First-principles data

DD-r2SCAN gives a sulfur–sulfur defect pair (SO–SO) in alpha-quartz SiO₂ in P3₂21, No. 154 (most favourable atomic arrangement for each defect charge) (remark: its two charges lie on unlike sites or axes; not checked against measurements) a (0/+) charge transition level above the VBM of 3.85 eV, a pressure derivative of the (+1/0) level position above the valence-band maximum of 69 meV/GPa and a rate of change with pressure of EC − ET for the (+1/0) level of 60 meV/GPa. r2SCAN molecular dynamics predicts that the recoil ejection of Hf from the surface of bare m-HfO₂(1̄11) surface (kicked atom Hf (6 Hf-O bonds to the surface, height 0.91 Å below the highest atom), launched at 50° to the outward surface normal, azimuth random among open directions, cell area 1.31 nm², 0 K) (remark: not checked against measurements; may be off, as the trajectory didn't conserve energy well; it probably has to squeeze past another atom; from the kinematics of one elastic head-on hit from behind, so not a sputtering threshold) has a lowest helium ion kinetic energy that can impart the threshold recoil of 430 eV, a lowest neon ion kinetic energy that can impart the threshold recoil of 101 eV, a lowest argon ion kinetic energy that can impart the threshold recoil of 61.8 eV, a lowest krypton ion kinetic energy that can impart the threshold recoil of 42.5 eV, a lowest xenon ion kinetic energy that can impart the threshold recoil of 37.8 eV and a critical electron-beam energy for recoil ejection of 1310 keV.